Computed values

At the DFT-PBEsol level, Ge2N2O (Cmc21) shows a calculated widest gap near the Fermi level of 2.770 eV and a calculated gap between filled and empty levels of 2.770 eV.

At the HSE03 level, cuprite (Cu₂O) shows a calculated smallest direct gap of 1.839 eV. In the lab, it shows a band gap of 2.17 eV (cubic, 298 K).

According to DFT-PBEsol, VFe₃N (P4/mmm, no. 123) (remark: doubtful) has a volume of 10.3 Å³ per atom.

According to PET-OMat-S (machine-learned potential), the point defect In(Sn) (site 1 of 2) in ordered Na₀.₅Li₀.₅Sn₂As₂ (P1̄, no. 2) (1 out of 12) has a substitution energy of 0.16 eV.

According to rev-vdW-DF2, Hf₄TiSnS₁₂ (P1̄, no. 2) has a volume of 21.9 Å³ per atom.

At the DFT-PBEsol level, the point defect Ag(Zn) (site 2 of 2) in ordered Mg₀.₅Zn₀.₅O (C2/m, no. 12) (1 out of 9) shows a lattice constant a of 9.971 Å, a lattice constant b of 2.996 Å, a lattice constant c of 8.657 Å, a mean distance from the doped site to its 6 nearest neighbours of 2.258 Å and a change in volume per atom of 1.764 %.

According to rSCAN, MoReS₂Te₂ (Imm2, no. 44) has a density of states within about 0.4 eV of the Fermi level of 0.382 states/eV per atom.

At the DFT (LDA) level, a (101̄0)-oriented surface of CoNi₂Si₆ (P3̄m1, no. 164) (9.8 Å thick film) shows a work function of 4.94 eV.

According to optB88-vdW, a (100)-oriented surface of TiPdSi₂ (Pmn2₁, no. 31) (3.9 Å thick film) (remark: doubtful: it includes the strain energy of another functional's geometry) has a surface energy of 1.36 J/m².

At the DFT (r2SCAN) level, a (110)-oriented surface of half-Heusler YNiBi (F4̄3m, no. 216) (6.8 Å thick film) shows a surface energy of 1.22 J/m².

At the DFT-PBE level, a (101̄0)-oriented surface of Nb₂CO (R3̄m, no. 166) (4.6 Å thick film) shows a surface energy of 2.22 J/m².

At the DFT-PBEsol level, ordered Ta₀.₅Nb₀.₅VO₅ (Pm, no. 6) (remark: doubtful: it relaxed to a cell whose proportions differ from the given one's by over 8%) shows an energy of formation of -2.49 eV per atom.

According to r2SCAN+rVV10, the neutral point defect V(Si) (site 2 of 5) in ordered Sn₀.₃₇₅Si₀.₆₂₅ (R3m, no. 160) (32-atom supercell) has a density of states within about 0.4 eV of the Fermi level of 0.129 states/eV per atom.

According to DFT-PBEsol, a (101̄0)-oriented surface of ZnNiTe₂ (P3̄m1, no. 164) (14.6 Å thick film) has a work function of 4.81 eV.

At the DFT (r2SCAN) level, a 2D form of Ga₃Te₂Se shows an ionization potential of 5.35 eV.

According to DFT-PBEsol, a (112̄0)-oriented surface of CaMn₂P₂ (P3̄m1, no. 164) (3.7 Å thick film) has a density of states within about 0.2 eV of the Fermi level of 0.582 states/eV per atom, a spin polarisation near the Fermi level of -8.46 % and a largest spin moment on one atom of 2.801 μB.

At the PBE+D3(BJ) level, SbAs₇S₁₂ (Pm, no. 6) shows an energy of mixing from Sb2S3 and As2S3 in the Pnma structure of 5.996 meV/atom.

At the PET-OMAD-S (machine-learned potential) level, a (101̄0)-oriented surface of HfN (P6₃/mmc, no. 194) (5.5 Å thick film) shows a surface energy of 1.94 J/m².

At the DFT-PBE level, the neutral point defect Oᵢ in TiVP₄O₁₄ (P1, no. 1) (40-atom supercell) shows a largest shift of a host atom of 0.851 Å.

At the r2SCAN+D3(BJ) level, a sheet of Hf2ZrTiS8 (P2/m) (3 layers) shows a mean electron mass of 0.60 electron masses.

According to DFT-PBE, Pb₃Cd₃SeS₂Te₃ (Cm, no. 8) has a mean distance from Se to its 6 nearest neighbours of 3.009 Å and a mean distance from S to its 6 nearest neighbours of 2.935 Å.

At the RPBE level, a (110)-oriented surface of InN (F4̄3m, no. 216) (7.1 Å thick film) shows an ionization potential of 5.10 eV.

At the DFT-PBEsol level, a (010)-oriented surface of monoclinic TcO₂ (7.1 Å thick film) shows a work function of 5.67 eV.

At the DFT-PBEsol level, the point defect Zn(Si) (site 1 of 2) in TiNiSi₂ (Pmm2, no. 25) (1 out of 16) shows a density of states within about 0.4 eV of the Fermi level of 0.525 states/eV per atom.

According to DFT-PBEsol, Li₂CS₂O (Cc, no. 9) has a density of 1.977 g/cm³, a mean distance to the nearest neighbour of 1.674 Å, a lattice constant a of 9.478 Å, a lattice constant b of 5.929 Å, a lattice constant c of 6.849 Å and a β of the conventional cell of 112.3 °.

At the DFT-PBEsol level, a sheet of SnGe3S4 (remark: doubtful) shows an electron affinity of 3.39 eV.

At the DFT (r2SCAN) level, a (110)-oriented surface of fluorite-type LaH₂ (Fm3̄m, no. 225) (4.0 Å thick film) shows a density of states within about 0.2 eV of the Fermi level of 0.409 states/eV per atom.

According to DFT-PBE, a (100)-oriented surface of IrPtO₄ (Cmmm, no. 65) (6.4 Å thick film) has a density of states within about 0.2 eV of the Fermi level of 0.598 states/eV per atom.

According to DFT-PBE, a (112̄0)-oriented surface of ordered Ga₀.₅Al₀.₅Sb (R3m, no. 160) (11.0 Å thick film) has a surface energy of 0.51 J/m².

According to DFT (LDA), ordered NaAgSe₀.₅Te₀.₂₅S₀.₂₅ (I4mm, no. 107) has an energy of formation of -0.58 eV per atom.

At the HSE03 level, a sheet of GeSb2Te4 (R3m) (1 layer) (remark: doubtful: the step to a band edge, which was taken from another method's bands, may not hold here) shows a calculated smallest direct gap of 0.649 eV.

According to hybrid DFT (HSE06), a sheet of ScSbSe2Te (R3m) (2 layers) (remark: doubtful: the step to a band edge, which was taken from another method's bands, may not hold here) has a work function of 6.33 eV.